1. BaSrS2 (space group R-3m, No. 166): r²SCAN calculated Eg 2.67 eV
2. Ge2H2O3 (space group Fd-3m, No. 227): r2SCAN+D4 calculated density 3.86 g/cm³, energy relative to competing phases 152 meV atom⁻¹
3. RbCdSb (space group P-6m2, No. 187), element: Rb: PBEsol, harmonic lowest Γ-point optical phonon frequency (PBEsol, negative if imaginary) 46 cm-1, ω_max(Γ) (PBEsol, no NAC) 165 cm-1, lowest cell-doubling zone-boundary phonon frequency from PBEsol (imaginary frequencies given as negative) 28 cm-1, largest imaginary phonon frequency from PBEsol (shown as negative, 0 if none) 0 cm-1, maximum phonon frequency (PBEsol) 174 cm-1, average phonon frequency (PBEsol) 82 cm-1
4. LiAlVO3 (space group C2/m, No. 12): r²SCAN calculated density 4.14 g/cm³, energy relative to competing phases 59 meV atom⁻¹, E_coh per atom 5.74 eV/atom
5. LiCo2 (space group Fd-3m, No. 227): GGA-PBE magnetic moment 1.03 μB/atom
6. frankdicksonite (BaF2), (331) surface: r²SCAN surface energy σ 0.45 J/m2 [observed: BaF2 (Fm-3m): surface energy = 0.28 J/m² (single crystal, solid-vapour)]
7. CsAuTeO5 (space group C2/m, No. 12): r²SCAN calculated minimum direct band gap 2.85 eV
8. InCrSe3 (space group P-3m1): r2SCAN+rVV10 (remark: the magnetic order is undecided) magnetic moment 0.60 μB/atom
9. AgScSe2 (space group R-3m, No. 166): HSE06 calculated Eg 1.88 eV
10. Au2CdIn2Bi (space group R3m, No. 160): r²SCAN magnetic moment 0.00 μB/atom
11. NaNi3O6 (space group C2/m): r2SCAN+rVV10 (remark: the magnetic order is undecided) magnetic moment 0.00 μB/atom
12. LiNi2F5 (space group I41/amd, No. 141): r²SCAN volume per atom 12.4 A^3/atom
13. K2OsI6 (space group P4/mnc, No. 128): r2SCAN+rVV10 calculated density 5.10 g/cm³, energy relative to competing phases 69 meV atom⁻¹, E_coh per atom 2.83 eV/atom, DOS at the Fermi level 0.00 per eV per atom
14. U3Ir4Ge4 (space group Immm, No. 71): r²SCAN enthalpy of formation -0.68 eV/atom
15. Ba8Co8O23 (space group P1): r2SCAN+U magnetic moment 0.00 μB/atom
16. SrAl2Si4 (space group Cmc21), no spin: r2SCAN+D3 calculated density 2.86 g/cm³, DOS at the Fermi level 0.068 per eV per atom